Simulation summary

r²SCAN gives Ir5Zn6 [R-3m] a calculated bandgap energy of 0.00 eV.
HSE06 predicts that Bi1 Br3 O3 Y2 [P4/nmm] has a calculated bandgap energy of 3.41 eV.
r2SCAN+U predicts that LiCoP2O7 [C2] has a calculated bandgap energy of 1.46 eV.
GW (G0W0@HSE06) predicts that Ca1 Li1 N1 [Pnma] (start: HSE06) has a calculated bandgap energy of 2.91 eV.
HSEsol predicts that ZrIBr [P21/m] has a calculated bandgap energy of 0.97 eV.
HSE06 predicts that K3AgO2 [R-3c] has a calculated bandgap energy of 3.57 eV.
HSE06 gives Na1 Rb1 Te1 [P63/mmc] a calculated bandgap energy of 2.54 eV.
r²SCAN predicts that Br6 Cs2 Ga1 Na1 [Fm-3m] has a calculated bandgap energy of 2.01 eV.